Compound, Space group, System, Theory, Remark, Result
reaction Ti(N(CH3)2)2Cl2* → Ti(CH3NCH2)(N(CH3)2)Cl2* + H* on Al-terminated γ-TiAl(110) precovered with 3.7 CH3CH(CH2)CH3 per nm², -, simulation cell of 1.37 nm² in the surface plane, r2SCAN+rVV10//rev-vdW-DF2, "the same calculation in rev-vdW-DF2 missed its lab check on clean surfaces' barriers; the barrier may be too high, as the path starts above the reactants' lowest state; the surface itself rearranges; the energy of spin polarization is rev-vdW-DF2's; the layer rearranges into a higher form than its reference, and a lower one may exist; may include a further rebuilding of the surface; the slab's lower magnetic state isn't used; it binds differently on the clean surface", "E_TS(covered) − E_TS(clean), both relative to the gas phase 2.67 eV"
rutile SnO2, P42/mnm, "Ga on Sn's site, net spin 1 μB at charge 0 and 0 μB at charge -1", HSE06, "the carrier changes its orbital on the way; such barriers missed their lab check, and real ones can be far lower", classical barrier for electron capture at charge state 0 (configuration-coordinate diagram) 0.16 eV
amorphous InGaZnO4 of low density (5.24 g/cm³), -, "O atom (bonded to 2 In and 2 Ga; to 2 In and 1 Ga without the defect; 3.34 Å from the defect) at interstitial H (charge +1; as a hydroxyl; nearest metals Ga at 2.4 Å, Ga at 2.6 Å, In at 2.8 Å, In at 3.1 Å and Zn at 3.3 Å)", HSE06 on r2SCAN geometries, such values missed their lab check; a learned potential made the glass; includes a lasting rearrangement of the glass, ¹⁷O quadrupole coupling C_Q (eQV_zz/h) 3.18 MHz
bare TiN(100), -, "one impact of a neutral 25 eV Xe atom, incident along the normal, on a line that passes 1.08 Å from N at the top and 1.12 Å from Ti 0.2 Å below the top, slab at 0 K, depths below the host's highest atom, negative above it", r2SCAN molecular dynamics, "one trajectory, not a mean", instantaneous slab kinetic energy (t = 1.3 fs) 0.00 eV; instantaneous slab kinetic energy (t = 11.6 fs) 0.00 eV; instantaneous slab kinetic energy (t = 22.3 fs) 0.00 eV; instantaneous slab kinetic energy (t = 33.1 fs) 0.05 eV; instantaneous slab kinetic energy (t = 44.4 fs) 0.67 eV; instantaneous slab kinetic energy (t = 55 fs) 3.73 eV
α-cristobalite SiO2(101) surface with 4.9 single silanol groups per nm², -, "band of the Si-O stretch of O bonded to Ge and Si (mixed with the bend of OH bonded to Ge; Ge-O stretch of O bonded to Ge and Si; 2 modes per cell) at the reacting site before the step Ge-O-H* + Hf(NMe2)4 → Ge-O-Hf(NMe2)3* + HNMe2 (earlier: GeCl4 binds at O-H and loses Cl as HCl, then H2O replaces the grafted group's Cl with OH, releasing HCl (three times)), lateral cell size 1.6 nm²", r2SCAN+rVV10, such values missed their lab check in r2SCAN+rVV10, harmonic frequency ω of the band's lowest-frequency mode 1108 cm-1; harmonic wavenumber of the highest mode in the band 1138 cm-1; harmonic vibrational frequency for an electric field normal to the surface 1132 cm-1; harmonic IR band position for light polarized parallel to the surface 1113 cm-1
CH3CH2O* → CH3CHO* + H* on Pt(111), -, -, harmonic transition-state theory on RPBE//rev-vdW-DF2, -, "log10 k_f(200 °C) in s⁻¹ 13.0; log10 k_f(300 °C) in s⁻¹ 13.1; log10 k_f(400 °C) in s⁻¹ 13.1; lg(k_rev/s⁻¹) at 300 °C, site-normalised, unit coverages 9.6"
"Si,C-codoped wurtzite Al0.67Sc0.33N with 4.17% of the cation sites occupied by Si and 4.17% of the anion sites by C", -, "no applied stress, one quasirandom Al30Sc16Si2C2N46 supercell, lowest-energy route found for polarity inversion of 48 f.u., path unconstrained", r2SCAN, not checked against measurements, energy barrier for polarization reversal 64.7 meV per formula unit
gaseous Ge(NH2)2, -, name: diamidogermanium, binary-encounter-Bethe (BEB) theory on G0W0 levels//ωB97X-D3(BJ), not checked against measurements, total ionization cross section at an incident electron energy of 10 eV 0.204 Å²; total ionization cross section at an incident electron energy of 12 eV 1.01 Å²; total ionization cross section at an incident electron energy of 15 eV 2.30 Å²; total ionization cross section at an incident electron energy of 20 eV 4.36 Å²; total ionization cross section at an incident electron energy of 30 eV 7.17 Å²; total ionization cross section at an incident electron energy of 50 eV 9.26 Å²
TiB2, No. 191, "migration of the carbon interstitial, along the fastest axis, parallel to the (001) plane, CH4 and H2 partial pressures of 1 bar each, dilute-solution approximation, compound formation neglected", RPBE + harmonic transition-state theory on rescaled r2SCAN geometries and vibrations, "not checked against measurements; one hop wasn't confirmed by a DFT saddle, so a barrier may be higher; reaching this path from the most stable site may cost more", "log10 P (permeability in atoms/m/s, T = 100 °C) -68.6; log10 P (permeability in atoms/m/s, T = 400 °C) -26.0; log10 P (permeability in atoms/m/s, T = 800 °C) -6.0"
aqueous Si-N scission of Si(NH2)F2-NHSiH3 (SiN cluster model) by 2 HF, -, "with 3 extra water molecules treated explicitly, 1 mol L⁻¹ preassembled etchant, via an associative pathway", ωB97M-V/SMD//B3LYP-D4, "this method missed its lab check; probably overstates the barrier, as another protonated group would leave first; rough, as its top isn't a saddle; ωB97M-V's Si-N barriers are far below those from measured etch rates", contribution of the gas-phase electronic energy to Δ‡G at T = 25 °C 54.3 kJ mol⁻¹; continuum solvation contribution to the Gibbs energy of activation at 25 °C 12.6 kJ mol⁻¹; contribution of the zero-point energy change to the free energy of activation at 25 °C -11.3 kJ mol⁻¹; thermal enthalpy component of the free energy barrier at 25 °C 3.0 kJ mol⁻¹; -TΔS term in the Gibbs free energy barrier at 25 °C -7.6 kJ mol⁻¹
Ti substituting for Al at the coincidence interface of NiAl(110) with Ru(0001), -, "substituting on the most open Al site, one solute atom per 0.93 nm², matched at 8:15 surface cells, rotated by 30°, Ru strained by -0.2% and -2.2%", r2SCAN, "not checked against measurements; an idealized interface, with no sites tried inside the Ru", segregation energy relative to a substitutional site in bulk NiAl (negative = favorable segregation) -0.35 eV
diamond (C), -, "nitrogen at a substitutional site, net magnetization 1 μB (q = 0), 0 μB (q = -1)", HSE06, such values missed their lab check, "lattice relaxation energy in charge state 0, starting from the relaxed structure of charge state -1 0.31 eV; Huang–Rhys factor in charge state 0, starting from the geometry of charge state -1 3.5; effective phonon energy ħΩ in charge state 0, along the 0/-1 configuration coordinate 90 meV; lattice relaxation energy in charge state -1, starting from the relaxed structure of charge state 0 0.33 eV; Huang–Rhys factor in charge state -1, starting from the geometry of charge state 0 3.7; effective phonon energy ħΩ in charge state -1, along the 0/-1 configuration coordinate 90 meV"
amorphous In-Ga-Zn oxide (In:Ga:Zn = 2:1:3), -, "In atom (bonded to 4 O at 2.04 to 2.12 Å), defect-free, quenched sample 5", HSE06 on r2SCAN geometries, "such values missed their lab check, which had only other elements; a learned potential made the glass; the sign means little, as η is near 1", quadrupole coupling constant C_Q of ¹¹⁵In -293 MHz
C_O with added F near the a-Al2O3/a-InGaZnO4 interface, -, 2.8 Å into the a-InGaZnO4 from interface 1, HISS, one site in one model; one charge is only metastable; includes a wider rearrangement of the stack; an unsure charge correction; the same calculation in HSE06 missed its lab check, "trap energy E_T − E_V for the +5/+4 transition, with respect to the a-InGaZnO4 valence band 4.77 eV"
ordered In0.5Al0.5P, No. 115, germanium-for-aluminum substitution, HSE06, -, "nearest-neighbour Ge–P distance, charge state +1 2.37 Å; magnitude of the Ge displacement from its lattice site for defect charge +1 0.00 Å; nearest-neighbour Ge–P distance, charge state -1 2.51 Å; magnitude of the Ge displacement from its lattice site for defect charge -1 0.20 Å"
h-BN, P63/mmc, "Be on B's site next to a vacancy of N, at the measured lattice, charge -1, spin 1/2, about C2v symmetry, nucleus: N with 3 B at 1.43 to 1.47 Å, 1.47 Å from the atom with the most spin, mean of 2 alike", HSE06, -, p-orbital spin population in the atom's PAW sphere -0.005 electrons
Al(CH3CH(CH2)CH3)2(MeCp) adsorbed on Al-terminated D023-ZrAl3(110), -, -, r2SCAN+rVV10//rev-vdW-DF2, the same calculation in rev-vdW-DF2 missed its lab check, "adsorption energy E_ads (negative = bound) -1.35 eV; formation energy, ΔE_form, using solid Al, CH4 gas and H2 gas as references 11.49 eV"
ZnO (P63mc) with Tl on 2.78% of the Zn sites (1.2×10²¹ cm⁻³), -, "periodic array of neutral dopants, at the undoped r2SCAN lattice, no spin-orbit coupling", LAK on r2SCAN geometries, not checked against measurements; its carriers are neither clearly free nor bound; the conduction band edge is ill-defined, "doping-induced shift of the lowest majority-spin CBM sublevel -0.563 eV; fraction of the majority-spin conduction-band-edge spectral weight in the lowest of its split levels 72 %; change in energy on doping of the second-lowest component of the split majority-spin conduction band edge 0.981 eV; SW of the second-lowest conduction-band-edge sublevel, majority spin 27 %"
(10-10) surface of wurtzite (P63mc) GaN, -, "Δμ(H2O) = -1.5 eV vs. the isolated molecule at 0 K, lowest surface-energy termination found", r2SCAN+rVV10, not checked against measurements, water surface coverage 6.1 H2O per nm²
Mo(C6H6)2 on the (321) surface of molybdenum precovered with 6.6 CO species per nm², -, simulation cell of 1.67 nm² in the surface plane, optB88-vdW//rev-vdW-DF2, "the same calculation in rev-vdW-DF2 missed its lab check on clean surfaces; a bond is so stretched that an adsorbate may be little more than its pieces; an adsorbate's ring lies on the surface, and has nearly left its metal", shift in adsorption energy vs. the clean surface (positive if weaker) 1.67 eV
Au atom inserted into amorphous Ti47N33O20, -, "relaxation started from the biggest holes in the network, averaged over sites", r2SCAN, a learned potential made the glass, atoms-in-molecules (AIM) charge on Au in its relaxed site -0.78 e; Bader volume of Au at its equilibrium site 23.6 Å^3; Au magnetic moment at the energy minimum 0 μB; nearest-neighbor distance of Au in the relaxed structure 2.45 Å
2-QL In2S3 film (α-In2Se3 prototype) with AbBcA–BaCcB stacking and an octahedral–octahedral interface, -, "under a normal load of 8 GPa, stacking sequence read from the bottom, uppercase = anion", optB86b-vdW, "not checked against measurements; a layer's own planes slip at some shifts, so it may keep its form only by symmetry", valence band maximum with respect to the top-surface vacuum level -4.991 eV; CB edge position vs. top vacuum level -4.556 eV
amorphous oxide with a metal composition of In:Ga:Zn = 1:4:1, -, "O atom (neighbours Ga at 1.85 Å (which has 4 O), Ga at 1.95 Å (5 O), In at 2.10 Å (5 O); 2.66 Å from the defect) at an O vacancy (charge 0; the missing O was bonded to 3 In and 1 Ga; nearest metals Ga at 1.6 Å, In at 1.8 Å, In at 2.6 Å, In at 2.7 Å and Ga at 3.2 Å), 1 eV broadening, energies calibrated against the measured ZnO peak", LAK with a full core hole on r2SCAN geometries, not checked against measurements; a learned potential made the glass, "O K-edge XANES peak height (absolute cross section, peak 1 of 3) 1.01 Mb; X-ray absorption cross-section σ at the 2nd of 3 O K-edge peaks 0.65 Mb; oxygen K-edge X-ray absorption cross section at peak 3 of 3 0.60 Mb"
antipolar orthorhombic Pbca Hf0.25Zr0.75O2 with a magnesium cation fraction of 6.25% and a compensating oxygen-vacancy concentration of 3.12% of O sites, -, "zero external stress, random alloy modelled by one Zr23Hf7Mg2O62 SQS", r2SCAN, not checked against measurements, calculated band gap E_g (counting any defect levels) 4.24 eV